DFT results

[DFT-r2SCAN] silver hexafluorotantalate (AgTaF6) (space group P42/mcm, no. 132), (001) surface plane, outermost layer a half-occupied layer of Ag, subsurface 2 F: surface energy = 0.20 J/m2